Computed values

GGA-PBEsol run on LaYAgZn in F-43m finished: near-Fermi-level density of states (DOS, window half-width ≈ 0.2 eV) = 1.071 states/eV per atom, average electron speed at the Fermi level = 3.002 10⁵ m/s
mBEEF run on Lu₂Ti₂O₇ in C2/m, +3% uniaxial deformation along [001], cell otherwise fixed finished: theoretical minimum direct band gap = 4.203 eV
HSE06+BSE run on MgZrO₃ in R3̄, fixed MgTiO₃ cell finished: electron–hole binding energy of the lowest direct excitonic state = 0.873 eV, optical gap (lowest bright exciton) = 5.411 eV, refractive index at λ = 589 nm from the Bethe–Salpeter equation = 2.088
LDA+U+SOC run on Lu₂PdAg in P4/mmm (remark: doubtful) finished: near-Fermi-level density of states (DOS, window half-width ≈ 0.2 eV) = 0.570 states/eV per atom
N12 run on Zr₂GeSnO₈ in I4̄ finished: cell volume per atom = 10.8 A^3/atom
BEEF-vdW run on ZrRuAg₂ in I4/mmm finished: lowest Γ-point phonon frequency excluding acoustic modes (imaginary reported as negative) = 108.3 cm^-1
SCAN run on In2Ga2TeSeS2 in Cm (remark: doubtful: it includes the strain energy of another functional's geometry) finished: mixing enthalpy with respect to Cm Ga₄TeSeS₂ and Cm In₄TeSeS₂ = 10.68 meV/atom
GGA-PBEsol run on InGa₂P₃ in P3m1, (0001) biaxial strain, ε = -1.6% finished: cell volume per atom = 21.3 A^3/atom
r2SCAN+D3(BJ)-ATM run on beta-BaHfP₂O₈ finished: theoretical energy band gap = 5.10 eV
HSE run on Rb₂NaInCl₄ in P2/m finished: density = 2.870 g/cm^3, nearest-neighbor distance averaged over all atoms = 3.093 Å, a-axis lattice constant = 7.766 Å, lattice constant b = 4.516 Å, cell parameter along the c axis = 7.868 Å, angle β between the conventional lattice vectors a and c = 109.2 °
HSE run on AgCd₂InS₄ in I4̄2m, pressurized to 1.5 GPa finished: a-axis lattice constant = 5.857 Å, cell parameter along the c axis = 11.45 Å, density = 4.867 g/cm^3, nearest-neighbor distance averaged over all atoms = 2.488 Å, minimum first-shell distance around Ag = 2.555 Å, largest Ag–ligand distance in the first coordination shell = 2.555 Å
GGA-PBEsol run on Ga₂ZnGeO₆ in R3 finished: reciprocal of the direction-averaged inverse hole effective mass = 1.992 m_0, shear modulus (VRH average) = 80.98 GPa, Hill-averaged Young's modulus = 214.7 GPa, second-order elastic constant C11 = 361.3 GPa, second-order elastic constant C12 = 174.1 GPa
DD-r2SCANH run on K3Br2Cl in Cmcm finished: theoretical energy band gap = 7.86 eV
r²SCAN run on Hf6PtAl2 in P-62m, -3% biaxial strain in the (11-20) plane, other dimensions held finished: near-Fermi-level density of states (DOS, window half-width ≈ 0.2 eV) = 0.709 states/eV per atom, strain energy = 35.98 meV/atom, mean biaxial stress (tension positive) = -10.23 GPa
MVS run on Sr₂Y₂CuAgSe₆ in Amm2 finished: reciprocal of the direction-averaged inverse hole effective mass = 0.680 m_0
PET-OMat-S (machine-learned potential) run on MgCu₂SiTe₄ in I4̄2m finished: lowest Γ-point phonon frequency excluding acoustic modes (imaginary reported as negative) = 46.68 cm^-1
vdW-DF2 run on CuCdI₃ in C2/m finished: theoretical minimum direct band gap = 0.844 eV
HSE12 run on MgScTi in P3m1 finished: second-order elastic constant C13 = 12.59 GPa, second-order elastic constant C33 = 164.4 GPa, second-order elastic constant C44 = 37.46 GPa, ν_VRH = 0.221, longitudinal acoustic velocity (polycrystalline average) = 6.376 km s⁻¹, transverse sound velocity v_t of the polycrystalline aggregate = 3.814 km s⁻¹
GGA-PBEsol run on MgCd₄SSe₄ in R3m finished: reciprocal of the direction-averaged inverse hole effective mass = 0.246 m_0
TPSS run on LaW₂Al₄ in I4/mmm finished: E_form = -0.19 eV atom⁻¹
r²SCAN run on Ce₂TiAlO₆ in R3̄ finished: highest spin magnetic moment among all atomic sites = 1.000 μB
rVV10 run on MgV2I6 in C2/m finished: electron effective mass = 1.25 m_0
SevenNet-l3i5 (machine-learned potential) run on HfWTi2Si4 in Pmm2 finished: B_0 = 139 GPa
vdW-DF2 run on W3VN4 in P3m1 (remark: doubtful: it includes the strain energy of another functional's geometry) finished: E_form = -0.42 eV atom⁻¹